Formula	Symmetry	Case	Theory	Remark	Result
orthorhombic Zr₃Co₂RhCu₃Si₆	F222, orthorhombic	-	PBEsol	-	DOS within ~0.4 eV of E_F 0.599 states/eV per atom; ΔH_mix relative to ZrRhCuSi₂ (I4̄m2) and ZrCoCuSi₂ (I4̄m2) 2.660 meV per atom
cubic MoGe	P2₁3, cubic	-	optB88-vdW	-	DOS within ~0.4 eV of E_F 0.746 states/eV per atom
vanadium(IV) oxide(R)	-	point defect Pb_{V}, 1 in 8	r2SCAN	-	DOS within ~0.4 eV of E_F 0.349 states/eV per atom; spin polarization near the Fermi level 98.35 %; net spin magnetic moment per cell 7 Bohr magnetons; maximum local spin moment 1.075 Bohr magnetons
tetragonal CsRb₂OsO₄	I4̄m2, tetragonal	-	r²SCAN+D3(BJ)	doubtful: the cell's symmetry or starting geometry may have kept it from a lower structure	DOS within ~0.4 eV of E_F 0.353 states/eV per atom; spin polarization near the Fermi level 98.50 %
Ti3Ir2CuGaAl2	Amm2	neutral Ga-on-Al antisite, 27-atom cell	r2SCAN	-	DOS within ~0.4 eV of E_F 0.473 states/eV per atom
CsCl-type MnPd	-	point defect Ag_{Mn}, 12.5% Ag	PBEsol	not the ground state	DOS within ~0.4 eV of E_F 0.522 states/eV per atom; spin polarization near the Fermi level -28.88 %; net spin magnetic moment per cell 30.86 Bohr magnetons; maximum local spin moment 4.020 Bohr magnetons
monoclinic CrTiTaC₃	Cm, monoclinic	point defect Mn_{Cr} (site 2 of 2), 1 in 4	TASK	doubtful: the cells may differ in a second way, such as a distortion that only some of them made, so their differences needn't come from the stated change	DOS within ~0.4 eV of E_F 0.233 states/eV per atom; spin polarization near the Fermi level -6.95 %; net spin magnetic moment per cell 0.932 Bohr magnetons; maximum local spin moment 2.803 Bohr magnetons
tetragonal Pd₅AuCu₂	I4/mmm, tetragonal	point defect Nᵢ⁰, 32-atom cell	optB88-vdW	-	DOS within ~0.4 eV of E_F 0.806 states/eV per atom
Ti2ZnN	P63/mmc	P substituting for N, 1 in 8	HSE12	-	DOS within ~0.4 eV of E_F 0.332 states/eV per atom
orthorhombic Ba₂P	Cmce, orthorhombic	point defect Se_{P}, 1 in 8	PBEsol	-	DOS within ~0.4 eV of E_F 0.749 states/eV per atom
ZrCr2Al4	I4/mmm	-	WC	doubtful: the cells may differ in a second way, such as a distortion that only some of them made, so their differences needn't come from the stated change	DOS within ~0.4 eV of E_F 0.740 states/eV per atom
rhombohedral Sc₃N₂	R3̄m, rhombohedral	point defect C_{N}, 1 in 14	TM	-	DOS within ~0.4 eV of E_F 0.566 states/eV per atom
tetragonal FeCo₂Ga₄	I4/mmm, tetragonal	point defect V_{Co}⁰, 28-atom cell	PBEsol	-	DOS within ~0.4 eV of E_F 0.506 states/eV per atom; net spin magnetic moment per cell 0.062 Bohr magnetons; maximum local spin moment 0.594 Bohr magnetons
trigonal TiNbCSn	P3̄m1, trigonal	point defect V_{C}⁰ (next to 6 Nb), 32-atom cell	LDA	-	DOS within ~0.4 eV of E_F 0.531 states/eV per atom
hexagonal WNi₇	P6̄m2, hexagonal	point defect W_{Ni}⁰ (site 3 of 3), 24-atom cell	r²SCAN-L	doubtful: the average over energy may be far from the value at the Fermi level itself, and can even change the other way	DOS within ~0.4 eV of E_F 1.164 states/eV per atom
tetragonal Ti₂CrRh	P4/mmm, tetragonal	point defect Ti_{Cr}⁰, 32-atom cell	PBEsol	-	DOS within ~0.4 eV of E_F 0.807 states/eV per atom
monoclinic MgAu₅Ag₂	C2/m, monoclinic	-	LDA	-	DOS within ~0.4 eV of E_F 0.286 states/eV per atom
rhombohedral Nb₂V₃Al	R3̄m, rhombohedral	point defect Mo_{V}, 1 in 12	HSE06	-	DOS within ~0.4 eV of E_F 0.744 states/eV per atom
triclinic Pt₄SSe₅Te₂	P1, triclinic	-	OFR2	-	DOS within ~0.4 eV of E_F 0.292 states/eV per atom
cubic Ta₆GaSb	Pm3̄, cubic	-	r²SCAN+SOC	-	DOS within ~0.4 eV of E_F 0.932 states/eV per atom
Heusler MnCo₂Si	-	point defect Cd_{Mn}, 12.5% Cd	r²SCAN-L	-	DOS within ~0.4 eV of E_F 0.348 states/eV per atom; spin polarization near the Fermi level 80.01 %; net spin magnetic moment per cell 35 Bohr magnetons; maximum local spin moment 3.054 Bohr magnetons
monoclinic Zr₆MoAg	C2/m, monoclinic	-	r²SCAN+SOC	-	DOS within ~0.4 eV of E_F 1.027 states/eV per atom
hexagonal Ti₆CuSe₂	P6̄2m, hexagonal	-	r²SCAN+SOC	-	DOS within ~0.4 eV of E_F 0.666 states/eV per atom
hexagonal Ni₂InBi	P6̄m2, hexagonal	point defect Sb_{Bi} (site 1 of 2), 1 in 9	SCAN+rVV10	-	DOS within ~0.4 eV of E_F 0.612 states/eV per atom
Pt9CuZn2	P4/mmm	Ga substituting for Zn, 1 in 8	PBEsol	-	DOS within ~0.4 eV of E_F 0.763 states/eV per atom
rhombohedral Ba₂Sr₂Pd₂Au	R3m, rhombohedral	-	r2SCAN	-	DOS within ~0.4 eV of E_F 0.601 states/eV per atom; ΔH_mix relative to Sr₄Pd₂Au (R3̄m) and Ba₄Pd₂Au (R3̄m) 26.14 meV per atom
NbMoAg2Al4	Pmm2	Au substituting for Ag (next to 2 Ag, 6 Al, 2 Mo and 2 Nb), 1 in 8	PBEsol	-	DOS within ~0.4 eV of E_F 0.643 states/eV per atom
rhombohedral RhCo₂Al₄	R3̄m, rhombohedral	point defect V_{Co}⁰, 28-atom cell	HSE06	-	DOS within ~0.4 eV of E_F 0.346 states/eV per atom
Nb3Ru7Ir2	P-4m2	neutral Ru vacancy (site 1 of 4), 48-atom cell	PBEsol	-	DOS within ~0.4 eV of E_F 0.970 states/eV per atom
hexagonal Mn₆IrCo	P6̄m2, hexagonal	-	r²SCAN+rVV10	-	DOS within ~0.4 eV of E_F 1.047 states/eV per atom
trigonal IrCo₁₀Ni₃	P3m1, trigonal	point defect Cu_{Ni} (site 1 of 3), 16.7% Cu	PBEsol	-	DOS within ~0.4 eV of E_F 1.058 states/eV per atom; spin polarization near the Fermi level -44.59 %; net spin magnetic moment per cell 35.82 Bohr magnetons; maximum local spin moment 1.761 Bohr magnetons
monoclinic Mg₅In₂Ga	C2/m, monoclinic	point defect Mgᵢ⁰, 32-atom cell	PBEsol	-	DOS within ~0.4 eV of E_F 0.361 states/eV per atom